Calculated properties

compound	method	remark	E<sub>m</sub> of the Mn–vacancy complex on Cu sites, ∥ [1-10] [eV]
Mn diffusion along the Σ9 (111)/(-1-15)[1-10] asymmetric tilt grain boundary in fcc Cu	GGA-PBEsol	the same calculation in r2SCAN missed its lab check; metastable, as the host can rebuild around the defect	0.80